Relaxed structures from a DFT study of a Si dangling bond (backed by three O) near the interface of SiO2 on Si0.5Ge0.5(001) strained to Si

They can include metastable forms and reference structures, such as a clean host or a free molecule. Learned potentials proposed many of the starting structures, and made any amorphous part.

A reaction's end (Ge44H8O70Si89), relaxed in r2SCAN:
211
Lattice="10.8886 0 0 0 10.8886 0 0.5626 0.159 30.5215" pbc="T T T"
O 2.9 8.172 0.131
O 8.409 2.688 0.264
Si 4.404 4.17 0.627
Si 1.715 7.106 0.581
Si 3.987 9.312 0.65
Si 1.312 1.219 0.674
Si 7.314 1.56 0.763
Si 7.508 7.349 0.783
Si 9.134 9.111 0.764
Si 9.475 3.801 0.857
Si 2.809 5.408 1.872
Ge 5.732 2.812 2.035
Si 8.329 5.501 2.015
Ge 0.153 8.243 1.959
Ge 5.637 8.215 1.984
Si 2.825 10.882 1.983
Si 8.283 10.831 2.133
Ge 0.126 2.619 2.17
Ge 4.229 1.396 3.348
Ge 4.212 6.757 3.329
Si 1.547 4.08 3.392
Ge 9.733 6.802 3.435
Si 1.508 9.56 3.425
Si 7.031 4.159 3.478
Si 6.892 9.559 3.504
Ge 9.635 1.269 3.567
Si 2.885 8.18 4.75
Si 2.905 2.769 4.789
Ge 5.569 5.428 4.845
Si 8.325 8.198 4.806
Si 8.333 2.766 4.862
Ge 0.185 5.394 4.852
Ge 0.163 10.81 4.932
Ge 5.535 10.907 4.875
Ge 1.565 1.386 6.227
Si 4.207 4.081 6.248
Ge 1.581 6.816 6.219
Ge 6.989 6.826 6.229
Si 4.165 9.515 6.225
Ge 6.974 1.396 6.254
Si 9.676 4.07 6.263
Si 9.631 9.489 6.282
Si 2.882 5.423 7.649
Si 8.313 5.41 7.628
Ge 5.59 8.216 7.637
Si 2.85 10.856 7.635
Ge 0.174 2.745 7.67
Ge 5.598 2.772 7.669
Ge 0.163 8.168 7.651
Si 8.302 10.868 7.65
Ge 4.194 1.356 9.025
Ge 9.662 6.766 9.041
Ge 9.648 1.351 9.072
Si 1.56 4.082 9.062
Si 6.998 4.097 9.069
Ge 4.218 6.811 9.066
Si 1.524 9.529 9.056
Si 6.962 9.549 9.059
Si 8.311 8.17 10.402
Si 2.9 2.745 10.454
Si 8.319 2.755 10.481
Ge 5.615 5.421 10.48
Ge 11.045 5.381 10.464
Si 2.868 8.209 10.46
Ge 11.036 10.843 10.485
Ge 5.564 10.89 10.457
Si 9.608 9.48 11.825
Ge 1.574 1.358 11.863
Ge 6.927 1.402 11.882
Si 4.234 4.073 11.875
Si 9.677 4.065 11.895
Ge 1.553 6.779 11.854
Ge 7.019 6.816 11.879
Si 4.183 9.57 11.868
Ge 10.969 8.114 13.219
Ge 5.599 8.243 13.213
Si 8.231 10.803 13.181
Ge 11.084 2.726 13.276
Si 2.921 5.412 13.266
Si 8.354 5.415 13.297
Si 2.877 10.887 13.332
Ge 5.574 2.795 13.38
Ge 9.617 1.242 14.51
Ge 4.281 6.847 14.637
Si 1.47 9.439 14.563
Si 1.605 4.074 14.668
Si 6.931 9.536 14.683
Ge 4.185 1.397 14.83
Si 7.033 4.145 14.752
Ge 9.655 6.775 14.774
Si 10.946 10.714 15.87
Si 8.391 2.655 15.973
Si 2.812 8.165 15.978
Ge 11.141 5.381 16.109
Ge 5.828 5.702 16.133
Si 8.28 8.231 16.097
Si 3.036 2.99 16.234
Ge 5.633 10.889 16.18
O 1.093 0.887 16.57
Si 10.092 3.599 17.263
Si 7.333 1.162 17.426
Si 4.245 4.596 17.376
Si 1.841 6.578 17.412
Si 3.991 9.608 17.356
Si 9.455 9.746 17.387
Si 0.819 1.988 17.728
O 2.312 2.643 17.724
Ge 6.957 7.173 17.788
O 3.08 5.63 17.924
O 8.427 10.924 17.925
H 3.078 10.558 18.053
H 9.655 3.989 18.615
O 6.827 2.007 18.729
O 5.029 3.972 18.662
O 1.126 7.204 18.736
O 10.012 8.958 18.72
Si 5.344 8.548 18.882
O 0.357 1.166 19.047
Si 6.339 3.395 19.403
O 7.559 4.472 19.454
O 9.611 6.408 19.487
Si 10.653 7.662 19.468
Si 8.028 6.026 19.677
O 5.958 9.823 19.741
O 4.722 7.523 20.011
Si 10.943 1.196 20.63
O 5.874 3.072 20.901
O 9.35 1.13 20.977
O 11.057 8.12 20.968
O 0.679 2.566 21.181
Si 5.662 10.37 21.243
O 4.673 0.753 21.312
O 7.766 6.334 21.268
O 0.733 10.752 21.275
O 3.276 2.928 21.491
Si 4.544 7.641 21.62
Si 4.734 2.312 21.749
O 1.609 4.925 21.869
Si 10.963 9.419 21.927
O 7.063 10.847 21.867
O 3.015 7.258 21.982
Si 8.615 0.238 22.128
Si 1.807 3.311 22.053
O 4.948 9.154 22.056
O 9.388 9.706 22.197
O 5.486 6.603 22.41
Si 6.988 6.084 22.676
Si 2.322 6.043 22.794
O 6.99 4.522 23.125
O 5.204 2.511 23.288
O 0.825 9.139 23.329
O 8.752 1.006 23.535
O 1.576 2.795 23.569
O 3.471 5.24 23.601
O 1.295 6.622 23.889
O 7.582 6.943 23.914
Si 6.202 3.493 24.11
H 1.994 3.261 24.303
Si 0.611 7.974 24.436
O 9.94 7.693 24.601
Si 8.114 1.227 24.998
O 7.207 2.567 24.969
Si 3.922 5.141 25.14
O 5.34 4.379 25.16
Si 8.541 7.2 25.19
H 2.235 10.978 25.324
O 7.234 10.803 25.404
O 2.743 4.24 25.806
O 4.045 6.608 25.797
O 1.218 8.413 25.848
O 9.352 1.471 26.01
O 8.743 5.813 26.019
O 2.687 10.614 26.089
O 7.985 8.369 26.174
O 5.467 8.847 26.207
Si 6.912 9.567 26.413
O 0.787 2.7 26.685
Si 4.538 7.702 26.892
Si 2.025 9.363 26.878
Si 2.067 3.587 27.121
Si 10.175 2.252 27.155
O 9.376 3.628 27.511
Si 8.994 5.212 27.503
O 3.236 8.459 27.5
O 3.186 2.661 27.82
O 5.35 4.178 27.921
O 6.968 10.202 27.907
O 5.385 6.865 28.008
O 0.983 9.871 28.013
O 1.662 4.792 28.106
O 10.219 6.05 28.189
O 5.444 1.479 28.292
O 7.627 5.422 28.337
O 10.357 1.185 28.368
H 3.079 0.465 28.462
Si 4.626 2.852 28.525
Si 6.038 5.497 28.593
Si 6.238 0.25 29.007
H 3.206 10.818 28.954
Si 0.615 5.563 29.061
Si 10.997 10.741 29.059
O 9.873 9.76 29.706
O 1.441 6.761 29.77
H 7.761 7.292 29.874
O 5.248 10.19 29.873
O 7.34 0.945 29.954
O 4.438 3.167 30.106
O 10.943 4.514 30.143
H 2.432 2.296 30.204
O 5.761 5.426 30.198
O 0.96 0.305 30.357

A reaction's end (Ge44H8O70Si89), relaxed in r2SCAN:
211
Lattice="10.8886 0 0 0 10.8886 0 0.5626 0.159 30.5215" pbc="T T T"
O 2.869 8.159 0.145
O 8.378 2.672 0.25
Si 4.393 4.143 0.631
Si 1.693 7.09 0.596
Si 3.942 9.321 0.629
Si 1.324 1.23 0.696
Si 9.145 9.109 0.739
Si 7.283 1.546 0.76
Si 9.451 3.784 0.835
Si 7.507 7.353 0.757
Si 2.798 5.393 1.869
Ge 5.626 8.227 1.943
Ge 5.72 2.8 2.047
Si 8.316 5.498 1.992
Ge 0.14 8.238 1.967
Si 2.817 10.88 2.003
Si 8.28 10.822 2.112
Ge 0.107 2.624 2.166
Ge 4.207 6.763 3.304
Ge 4.221 1.389 3.361
Si 1.532 4.077 3.39
Ge 9.715 6.793 3.427
Si 1.493 9.557 3.431
Si 7.022 4.162 3.469
Si 6.882 9.553 3.482
Ge 9.62 1.264 3.556
Si 2.878 8.175 4.74
Si 2.889 2.765 4.788
Ge 0.172 5.393 4.847
Ge 5.557 5.434 4.83
Si 8.308 8.192 4.794
Si 8.322 2.765 4.852
Ge 0.146 10.811 4.929
Ge 5.534 10.897 4.87
Ge 1.55 1.384 6.225
Ge 6.965 1.395 6.246
Si 4.195 4.084 6.235
Ge 1.57 6.815 6.21
Ge 6.975 6.825 6.222
Si 4.156 9.51 6.218
Si 9.664 4.067 6.256
Si 9.613 9.485 6.272
Si 2.87 5.422 7.64
Si 8.3 5.408 7.619
Ge 0.15 8.168 7.639
Ge 5.578 8.213 7.633
Si 2.84 10.853 7.626
Si 8.29 10.866 7.643
Ge 0.16 2.744 7.665
Ge 5.585 2.773 7.655
Ge 4.181 1.358 9.014
Ge 9.649 6.766 9.03
Si 1.51 9.527 9.045
Ge 9.635 1.348 9.065
Si 1.548 4.083 9.054
Si 6.984 4.095 9.058
Ge 4.204 6.808 9.058
Si 6.949 9.549 9.053
Si 2.887 2.745 10.445
Si 2.854 8.209 10.449
Si 8.3 8.17 10.394
Ge 5.552 10.892 10.448
Si 8.305 2.754 10.47
Ge 5.603 5.418 10.472
Ge 11.033 5.383 10.453
Ge 11.024 10.841 10.476
Ge 1.539 6.781 11.845
Si 9.595 9.48 11.819
Ge 1.561 1.357 11.852
Ge 6.915 1.403 11.876
Si 4.221 4.071 11.868
Si 9.662 4.066 11.881
Ge 7.006 6.816 11.867
Si 4.168 9.572 11.854
Ge 10.958 8.116 13.212
Ge 5.584 8.246 13.197
Si 8.22 10.805 13.177
Ge 11.067 2.727 13.261
Si 2.908 5.413 13.253
Si 8.34 5.415 13.285
Si 2.864 10.888 13.321
Ge 5.561 2.793 13.375
Ge 9.606 1.248 14.506
Si 1.589 4.074 14.65
Ge 4.267 6.851 14.621
Si 1.458 9.444 14.557
Si 7.02 4.147 14.743
Si 6.91 9.539 14.671
Ge 4.171 1.391 14.824
Ge 9.64 6.775 14.76
Si 10.933 10.717 15.864
Si 8.372 2.656 15.969
Si 2.804 8.167 15.968
Ge 11.126 5.378 16.093
Ge 5.814 5.71 16.116
Si 8.258 8.23 16.077
Si 3.019 2.993 16.212
Ge 5.613 10.882 16.184
O 1.079 0.868 16.598
Si 10.08 3.598 17.251
Si 4.232 4.597 17.349
Si 7.314 1.16 17.423
Si 1.831 6.574 17.387
Si 3.976 9.595 17.371
Si 9.432 9.744 17.362
Si 0.809 1.996 17.729
O 2.3 2.653 17.706
Ge 6.94 7.18 17.773
O 3.07 5.63 17.907
O 8.415 10.925 17.915
H 3.06 10.548 18.059
O 5.015 3.959 18.628
H 9.656 3.989 18.607
O 6.812 1.997 18.734
O 1.116 7.201 18.71
O 9.996 8.951 18.688
Si 5.345 8.55 18.901
O 0.361 1.217 19.077
Si 6.325 3.4 19.381
O 7.55 4.471 19.41
O 9.598 6.397 19.448
Si 10.636 7.654 19.429
Si 8.014 6.023 19.645
O 5.954 9.844 19.737
O 4.778 7.523 20.06
Si 10.938 1.222 20.656
O 5.857 3.123 20.887
O 11.033 8.114 20.928
O 9.348 1.157 21.004
O 0.67 2.583 21.242
O 7.755 6.325 21.235
Si 5.658 10.412 21.232
O 4.668 0.796 21.281
O 0.712 10.756 21.276
O 3.263 2.957 21.511
Si 4.731 2.348 21.739
Si 4.588 7.678 21.667
O 1.621 4.982 21.875
Si 10.931 9.406 21.887
O 7.054 10.894 21.859
O 3.06 7.284 22.023
Si 8.609 0.248 22.14
Si 1.803 3.369 22.068
O 4.943 9.212 22.064
O 9.361 9.7 22.168
O 5.553 6.696 22.504
Si 7.049 6.115 22.686
Si 2.351 6.075 22.825
O 7.006 4.554 23.139
O 5.212 2.539 23.273
O 0.812 9.099 23.268
O 8.754 0.975 23.565
O 1.571 2.924 23.611
O 3.495 5.24 23.611
O 1.341 6.648 23.941
O 7.777 6.958 23.863
Si 6.218 3.506 24.105
H 1.159 10.769 24.209
H 2.032 3.395 24.32
H 1.074 1.366 24.534
Si 0.703 8.03 24.483
O 10.063 7.746 24.836
O 0.943 0.49 24.921
Si 8.1 1.21 25.018
O 7.208 2.56 24.951
O 5.361 4.374 25.169
Si 3.945 5.133 25.154
Si 8.609 7.213 25.23
O 7.197 10.798 25.419
O 2.763 4.229 25.813
O 4.068 6.589 25.818
O 1.474 8.609 25.753
O 8.731 5.804 26.038
O 9.288 1.467 26.071
O 7.952 8.357 26.177
O 5.437 8.843 26.223
Si 6.887 9.556 26.424
H 2.964 10.582 26.457
O 0.763 2.743 26.664
Si 4.557 7.666 26.93
Si 2.195 9.443 26.945
Si 2.057 3.587 27.123
Si 10.177 2.242 27.161
O 9.38 3.616 27.533
Si 8.995 5.192 27.517
O 3.26 8.367 27.594
O 3.148 2.635 27.835
O 5.325 4.163 27.924
O 6.936 10.179 27.926
O 5.444 6.841 28.016
O 1.099 9.925 28.04
O 1.674 4.802 28.107
O 5.404 1.46 28.249
O 10.218 6.047 28.189
O 10.404 1.195 28.382
O 7.635 5.369 28.367
Si 4.597 2.833 28.519
Si 6.048 5.459 28.607
Si 6.177 0.239 28.995
Si 0.609 5.55 29.061
Si 11.052 10.754 29.062
O 9.926 9.755 29.684
O 1.411 6.746 29.794
H 7.761 7.287 29.849
O 5.113 10.222 29.82
O 7.262 0.925 29.972
O 4.445 3.134 30.107
O 10.929 4.481 30.121
H 2.448 2.299 30.222
O 5.759 5.396 30.209
O 0.998 0.301 30.375

A reaction's end (Ge44H8O70Si89), relaxed in r2SCAN:
211
Lattice="10.8886 0 0 0 10.8886 0 0.5626 0.159 30.5215" pbc="T T T"
O 2.898 8.164 0.136
O 8.403 2.681 0.271
Si 4.392 4.145 0.611
Si 1.714 7.095 0.581
Si 1.285 1.222 0.692
Si 3.986 9.303 0.655
Si 7.309 1.552 0.768
Si 7.493 7.339 0.784
Si 9.122 9.096 0.764
Si 9.462 3.798 0.866
Si 2.806 5.394 1.865
Ge 5.717 2.797 2.032
Si 8.313 5.495 2.018
Ge 0.144 8.229 1.954
Ge 5.629 8.207 1.994
Si 2.814 10.879 1.978
Si 8.277 10.819 2.133
Ge 0.111 2.624 2.187
Ge 4.216 1.386 3.349
Ge 4.202 6.745 3.329
Si 1.541 4.079 3.396
Ge 9.722 6.795 3.434
Si 1.498 9.552 3.419
Si 7.014 4.15 3.475
Si 6.884 9.554 3.508
Ge 9.622 1.261 3.572
Si 2.873 8.172 4.746
Si 2.896 2.764 4.79
Ge 5.558 5.421 4.846
Si 8.317 8.193 4.807
Si 8.317 2.759 4.861
Ge 0.176 5.392 4.853
Ge 0.155 10.803 4.93
Ge 5.524 10.901 4.876
Ge 1.554 1.381 6.225
Si 4.196 4.076 6.249
Ge 1.569 6.814 6.22
Ge 6.979 6.821 6.227
Si 4.152 9.508 6.222
Ge 6.96 1.392 6.255
Si 9.664 4.065 6.259
Si 9.621 9.484 6.282
Si 2.871 5.42 7.648
Si 8.303 5.406 7.625
Ge 5.579 8.211 7.635
Si 2.84 10.851 7.632
Si 8.292 10.864 7.648
Ge 0.162 2.74 7.666
Ge 5.586 2.768 7.67
Ge 0.152 8.165 7.652
Ge 4.181 1.353 9.024
Ge 9.65 6.763 9.039
Ge 9.636 1.348 9.069
Si 1.547 4.079 9.058
Si 6.987 4.095 9.067
Ge 4.207 6.807 9.063
Si 1.512 9.527 9.054
Si 6.95 9.546 9.056
Si 8.3 8.168 10.399
Si 2.887 2.743 10.451
Si 8.308 2.754 10.477
Ge 5.605 5.419 10.478
Ge 11.034 5.379 10.46
Si 2.858 8.208 10.457
Ge 11.025 10.842 10.482
Ge 5.554 10.888 10.454
Ge 1.542 6.779 11.849
Si 9.596 9.48 11.822
Ge 1.561 1.358 11.861
Ge 6.915 1.402 11.878
Si 4.222 4.071 11.871
Si 9.664 4.065 11.892
Ge 7.008 6.815 11.875
Si 4.171 9.57 11.864
Ge 10.959 8.115 13.212
Ge 5.587 8.244 13.208
Si 8.218 10.803 13.177
Ge 11.07 2.727 13.273
Si 2.911 5.412 13.26
Si 8.342 5.415 13.293
Si 2.865 10.888 13.328
Ge 5.563 2.794 13.377
Ge 9.601 1.245 14.507
Ge 4.269 6.848 14.631
Si 1.458 9.441 14.558
Si 1.593 4.077 14.661
Si 7.02 4.147 14.748
Si 6.916 9.539 14.679
Ge 4.174 1.396 14.828
Ge 9.644 6.778 14.766
Si 10.935 10.719 15.863
Si 8.374 2.657 15.972
Si 2.801 8.166 15.971
Ge 11.129 5.385 16.101
Ge 5.818 5.709 16.127
Si 8.271 8.237 16.086
Si 3.026 2.995 16.224
Ge 5.618 10.887 16.183
O 1.086 0.894 16.555
Si 10.081 3.604 17.252
Si 7.316 1.165 17.429
Si 4.235 4.6 17.366
Si 1.831 6.58 17.403
Si 3.977 9.6 17.361
Si 9.444 9.753 17.378
Si 0.808 1.995 17.713
O 2.302 2.648 17.714
Ge 6.953 7.179 17.779
O 3.07 5.633 17.916
O 8.414 10.928 17.92
H 3.062 10.55 18.054
O 5.018 3.97 18.648
H 9.654 3.993 18.608
O 6.812 2.006 18.735
O 1.117 7.209 18.724
O 10 8.959 18.704
Si 5.345 8.551 18.885
O 11.226 1.175 19.027
Si 6.327 3.401 19.398
O 7.552 4.474 19.431
O 9.605 6.411 19.477
Si 10.645 7.669 19.457
Si 8.022 6.026 19.664
O 5.947 9.845 19.725
O 4.764 7.521 20.032
Si 10.94 1.225 20.614
O 5.859 3.105 20.9
O 9.349 1.17 20.974
O 11.05 8.138 20.95
O 0.683 2.606 21.134
Si 5.657 10.401 21.225
O 4.665 0.781 21.289
O 7.757 6.325 21.253
O 0.724 10.777 21.251
O 3.266 2.956 21.52
Si 4.571 7.665 21.64
Si 4.725 2.334 21.75
O 1.611 4.972 21.849
O 7.06 10.885 21.837
Si 10.957 9.443 21.904
Si 1.784 3.353 22.04
O 3.041 7.281 21.988
Si 8.611 0.263 22.111
O 4.958 9.188 22.052
O 9.38 9.729 22.169
O 5.517 6.651 22.46
Si 7.014 6.097 22.683
Si 2.33 6.072 22.793
O 6.994 4.538 23.142
O 5.214 2.516 23.285
O 0.818 9.16 23.298
O 8.736 1.014 23.529
O 1.484 2.862 23.547
O 3.471 5.246 23.595
O 1.323 6.664 23.899
O 7.679 6.95 23.889
Si 6.204 3.499 24.114
H 1.949 3.259 24.29
Si 0.664 8.033 24.442
O 10.006 7.734 24.702
Si 8.108 1.224 24.994
O 7.201 2.567 24.98
Si 3.918 5.149 25.134
O 5.331 4.376 25.162
Si 8.589 7.205 25.2
O 7.231 10.798 25.407
O 2.736 4.259 25.812
O 4.049 6.611 25.797
O 1.339 8.515 25.808
O 9.35 1.458 26.003
O 8.759 5.804 26.017
O 7.981 8.354 26.177
O 5.467 8.848 26.227
O 2.697 10.69 26.17
Si 6.92 9.557 26.414
H 3.063 0.526 26.683
O 0.794 2.69 26.685
Si 4.548 7.688 26.904
Si 2.081 9.401 26.927
Si 10.182 2.232 27.143
Si 2.075 3.572 27.113
O 9.384 3.606 27.505
Si 9.013 5.191 27.495
O 3.257 8.436 27.545
O 3.211 2.605 27.755
O 5.377 4.142 27.912
O 6.991 10.188 27.912
O 5.407 6.833 27.999
O 1.017 9.852 28.07
O 1.699 4.737 28.155
O 10.255 6.019 28.168
O 5.432 1.435 28.281
O 7.65 5.4 28.339
O 10.364 1.162 28.355
Si 4.636 2.824 28.506
Si 6.059 5.466 28.585
H 2.952 0.519 28.846
Si 6.252 0.226 29.009
H 3.319 10.781 28.979
Si 0.632 5.537 29.067
Si 10.986 10.728 29.074
O 9.856 9.744 29.704
O 1.45 6.745 29.767
H 7.741 7.283 29.876
O 5.263 10.16 29.872
O 7.337 0.947 29.952
O 4.415 3.148 30.08
H 2.397 2.292 30.207
O 10.934 4.512 30.157
O 5.767 5.391 30.187
O 0.91 0.315 30.391

A reaction's end (Ge44H8O70Si89), relaxed in r2SCAN:
211
Lattice="10.8886 0 0 0 10.8886 0 0.5626 0.159 30.5215" pbc="T T T"
O 2.865 8.159 0.128
O 8.385 2.666 0.262
Si 4.395 4.147 0.634
Si 1.691 7.087 0.583
Si 3.937 9.32 0.619
Si 1.306 1.24 0.714
Si 7.286 1.544 0.771
Si 9.453 3.784 0.845
Si 7.496 7.344 0.769
Si 9.126 9.101 0.759
Si 2.799 5.399 1.87
Ge 5.617 8.231 1.946
Si 8.314 5.494 2.002
Ge 0.138 8.232 1.962
Si 2.81 10.875 1.998
Ge 5.72 2.8 2.051
Si 8.277 10.822 2.128
Ge 0.115 2.645 2.185
Ge 4.205 6.766 3.309
Ge 4.216 1.387 3.358
Si 1.538 4.092 3.405
Ge 9.716 6.792 3.431
Si 1.492 9.552 3.429
Si 7.022 4.158 3.477
Si 6.876 9.554 3.491
Ge 9.627 1.268 3.56
Si 2.878 8.177 4.745
Si 2.893 2.767 4.792
Ge 5.559 5.436 4.834
Si 8.308 8.193 4.797
Si 8.326 2.765 4.858
Ge 0.173 5.401 4.859
Ge 0.15 10.81 4.931
Ge 5.53 10.9 4.875
Ge 1.554 1.384 6.227
Ge 6.966 1.395 6.25
Si 4.2 4.085 6.24
Ge 1.573 6.82 6.22
Ge 6.978 6.825 6.226
Si 4.156 9.511 6.222
Si 9.667 4.068 6.262
Si 9.616 9.486 6.274
Si 2.875 5.424 7.645
Si 8.305 5.41 7.624
Ge 0.154 8.173 7.646
Ge 5.582 8.216 7.635
Si 2.844 10.855 7.632
Si 8.294 10.867 7.646
Ge 0.165 2.744 7.668
Ge 5.591 2.775 7.661
Ge 4.188 1.359 9.018
Ge 9.655 6.767 9.035
Ge 9.64 1.35 9.068
Si 1.553 4.083 9.057
Si 6.99 4.097 9.064
Ge 4.211 6.811 9.062
Si 1.516 9.531 9.052
Si 6.954 9.55 9.056
Si 2.895 2.747 10.449
Si 8.306 8.172 10.397
Si 8.313 2.757 10.475
Ge 5.61 5.422 10.476
Ge 11.04 5.385 10.458
Si 2.862 8.211 10.455
Ge 11.031 10.846 10.482
Ge 5.56 10.894 10.452
Ge 1.549 6.782 11.849
Si 9.603 9.482 11.82
Ge 1.57 1.361 11.858
Ge 6.923 1.404 11.878
Si 4.229 4.074 11.87
Si 9.672 4.068 11.888
Ge 7.016 6.818 11.873
Si 4.178 9.574 11.861
Ge 10.967 8.118 13.212
Ge 5.596 8.248 13.205
Si 8.23 10.807 13.178
Ge 11.08 2.73 13.27
Si 2.919 5.415 13.258
Si 8.351 5.418 13.29
Si 2.873 10.891 13.326
Ge 5.572 2.799 13.374
Ge 9.616 1.247 14.508
Ge 4.28 6.851 14.627
Si 1.465 9.445 14.556
Si 1.603 4.078 14.66
Si 7.032 4.148 14.746
Si 6.928 9.54 14.677
Ge 4.183 1.4 14.824
Ge 9.655 6.778 14.765
Si 10.946 10.72 15.869
Si 8.388 2.659 15.97
Si 2.809 8.166 15.965
Ge 11.139 5.384 16.102
Ge 5.83 5.709 16.123
Si 8.283 8.236 16.085
Si 3.036 2.997 16.223
Ge 5.631 10.893 16.176
O 1.094 0.885 16.579
Si 10.093 3.603 17.256
Si 3.988 9.605 17.345
Si 7.331 1.165 17.424
Si 4.247 4.603 17.363
Si 1.842 6.582 17.402
Si 9.454 9.751 17.38
Si 0.823 1.996 17.728
O 2.315 2.652 17.715
Ge 6.97 7.174 17.777
O 3.082 5.635 17.915
O 8.427 10.928 17.921
H 3.08 10.55 18.054
O 5.033 3.975 18.645
H 9.66 3.994 18.61
O 6.829 2.009 18.73
O 1.13 7.21 18.726
O 10.013 8.961 18.711
Si 5.358 8.552 18.859
O 0.368 1.191 19.058
Si 6.343 3.404 19.393
O 7.565 4.479 19.44
O 9.618 6.414 19.486
Si 10.659 7.67 19.461
Si 8.036 6.029 19.675
O 5.965 9.849 19.696
O 4.762 7.527 20.003
Si 10.956 1.229 20.642
O 5.873 3.097 20.892
O 9.362 1.167 20.988
O 11.072 8.136 20.956
O 0.694 2.602 21.186
Si 5.671 10.406 21.191
O 4.664 0.778 21.279
O 7.777 6.327 21.267
O 0.732 10.773 21.282
O 3.28 2.973 21.511
Si 4.566 7.651 21.61
Si 4.734 2.335 21.738
O 7.062 10.89 21.827
Si 10.953 9.432 21.913
O 1.596 4.962 21.951
O 3.041 7.249 21.955
O 4.969 9.184 22.011
Si 8.617 0.251 22.111
Si 1.807 3.344 22.085
O 9.371 9.707 22.149
O 5.518 6.648 22.429
Si 7.01 6.097 22.686
Si 2.358 6.08 22.846
O 6.99 4.535 23.137
O 5.227 2.496 23.274
O 0.806 9.165 23.321
O 8.758 0.967 23.544
O 1.573 2.785 23.58
O 3.513 5.25 23.619
H 2.973 9.637 23.682
O 7.626 6.955 23.915
O 1.403 6.707 23.979
Si 6.218 3.479 24.107
H 4.373 9.371 24.234
H 1.998 3.213 24.331
O 3.446 9.164 24.374
Si 0.653 8.043 24.488
O 9.993 7.664 24.622
Si 8.12 1.201 25.003
O 7.227 2.549 24.954
O 5.351 4.329 25.176
Si 3.941 5.106 25.161
Si 8.583 7.196 25.199
O 7.226 10.786 25.418
O 2.754 4.197 25.807
O 4.079 6.545 25.853
O 1.153 8.598 25.903
O 9.348 1.435 26.025
O 8.739 5.799 26.021
O 8.036 8.37 26.188
O 5.511 8.806 26.207
Si 6.943 9.545 26.436
H 2.643 10.665 26.356
O 0.774 2.686 26.675
Si 4.554 7.679 26.903
Si 2.082 9.445 26.931
Si 2.054 3.564 27.12
Si 10.172 2.231 27.159
O 9.365 3.604 27.505
Si 8.98 5.186 27.503
O 3.258 8.448 27.488
O 3.148 2.622 27.843
O 5.296 4.182 27.928
O 6.953 10.186 27.93
O 5.402 6.872 28.045
O 1.649 4.781 28.091
O 10.199 6.028 28.195
O 1.116 9.927 28.153
O 5.418 1.473 28.255
O 7.608 5.378 28.332
O 10.364 1.179 28.382
Si 4.596 2.839 28.526
Si 6.023 5.48 28.604
Si 6.185 0.244 28.999
Si 0.599 5.537 29.056
Si 11.012 10.759 29.11
O 9.88 9.752 29.704
O 1.416 6.732 29.779
O 5.117 10.221 29.812
H 7.761 7.275 29.859
O 7.266 0.923 29.982
O 4.44 3.136 30.114
O 10.929 4.473 30.126
H 2.436 2.263 30.202
O 5.761 5.398 30.21
O 0.894 0.343 30.449
